Simulation summary

Task: estimate the HSE result for an adatom of Se on free-standing monolayer 2H-WSe2 (remark: such values missed their lab check).
Answer: (0/1-) level relative to the valence band maximum 2.26 eV, (0/1-) level's depth below the conduction band minimum -0.19 eV and ε(0/-1) vs. vacuum -3.21 eV

Task: estimate the RPBE//rev-vdW-DF2 result for cyclo[CH(SiCl3)CHCHCHCH] on Ni-terminated δ-Ni2Si(100) (axes b < a < c) (remark: the same calculation in rev-vdW-DF2 missed its lab check).
Answer: adsorption energy E_ads (negative = bound) -0.82 eV and E_f (vs. HCl(g), SiH4(g), CH4(g), H2(g)) 3.69 eV

Task: estimate the LDA + Kubo-Greenwood on PBEsol geometries result for a random distribution of Si on the Hf sublattice of HfN in Fm-3m (2.9 defects per 100 lattice sites, i.e. 6% of the Hf sublattice, static lattice, directionally averaged) (remark: not checked against measurements).
Answer: electrical resistivity in the T → 0 limit 27.8 uOhm cm and residual resistivity per unit defect concentration 9.6 μΩ cm per % of sites

Task: estimate the DD-r2SCAN result for the point defect Fe_Al in sapphire (Al2O3) (M_tot = 4 μ_B at q = +1, M_tot = 5 μ_B at q = 0, metastable state at q = +1) (remark: such values missed their lab check).
Answer: energy released on relaxing charge state +1 from the equilibrium geometry of charge state 0 to its own 1.07 eV, electron–phonon coupling strength (Huang–Rhys factor) in charge state +1, from the geometry of charge state 0 15, accepting-mode phonon energy ħΩ for charge state +1, along the +1/0 configuration coordinate 59 meV, energy released on relaxing charge state 0 from the equilibrium geometry of charge state +1 to its own 1.35 eV, electron–phonon coupling strength (Huang–Rhys factor) in charge state 0, from the geometry of charge state +1 18 and accepting-mode phonon energy ħΩ for charge state 0, along the +1/0 configuration coordinate 65 meV

Task: estimate the LDA result for monoclinic HfO2 (P21/c) in which aluminum takes 6.25% of the metal sites by successively filling neighboring metal planes normal to the polar phase's c axis and is compensated by vacancies at 1.56% of the oxygen positions (no external stress, supercell composition Hf30Al2O63) (remark: not checked against measurements).
Answer: mean electronic dielectric constant 4.87

Q: What does r²SCAN give for B bound to the Al vacancy in RhAl in Pm-3m (B coordination: 4 Rh + 1 Al) (remark: rough, from a coarse k-mesh)?
A: The trace of the relaxation volume tensor is -3.7 Å^3.

Task: estimate the r²SCAN result for intergranular self-diffusion of titanium along the (10-12)[1-210] symmetrical tilt boundary in its hcp phase (remark: this method missed its lab check; the host has moments that may be an artifact).
Answer: formation energy of the Ti self-interstitial atom (SIA) 1.62 eV

Task: estimate the r2SCAN+rVV10 result for a single Mo adatom on the W_0.75Mg_0.25 top layer of W(110) (remark: the added element's arrangement is assumed).
Answer: adatom–W bond length (shortest) at the lowest-barrier diffusion transition state 2.29 Å, height above the topmost atom of the clean surface at the saddle point of the lowest-barrier hop 1.49 Å, Bader charge at the saddle point of the lowest-barrier hop -0.17 e and adatom local spin magnetic moment, magnitude, by Hirshfeld analysis at the saddle of the minimum-barrier hop 2.69 Bohr magnetons

Task: estimate the rev-vdW-DF2//r2SCAN+rVV10 result for the reaction SiMe2(tBu)(NMe2) → C8H20NSi* + H* (by C-H scission, on the surface's metal atoms; SiMe2(tBu)(NMe2) = (tert-butyl)(dimethylamino)dimethylsilane) on clean TiN (100) facet (simulation cell cross-section 1.16 nm²) (remark: not checked against measurements).
Answer: E(adsorbed products) − E(separated reactants) 0.01 eV

Task: estimate the rev-vdW-DF2 result for interstitial H inside the layer in free-standing monolayer 2H-MoSe2 (remark: not checked against measurements).
Answer: neutral defect formation energy referenced to H2 gas 1.28 eV

Q: What does PBE0-D3(BJ)//ωB97X-D3(BJ) give for the gas-phase protolysis Ru(EtCp)2 + N2H4 → Ru(NH2NH)(EtCp) + EtCpH (EtCpH: 1-ethylcyclopentadiene) (remark: the same calculation in ωB97M-V missed its lab check on transition metals' reaction enthalpies)?
A: The enthalpy change from reactants to products at 298 K is 232.8 kJ/mol.

Task: estimate the PBE0-D3(BJ) result for the gas-phase reaction PdCl2(tmeda) → PdCl(tmeda) + Cl (tmeda: tetramethylethylenediamine).
Answer: Pd-L bond length in the reactant (L = leaving ligand, bound through Cl) 2.268 Å, Wiberg-Mayer bond order to the leaving group (total) 0.55, relaxed force constant of the breaking bond 186 N/m, atoms-in-molecules (AIM) charge on the leaving ligand in the reactant -0.54 e and non-ZPE-corrected dissociation energy to fragments in their unrelaxed geometries 356 kJ/mol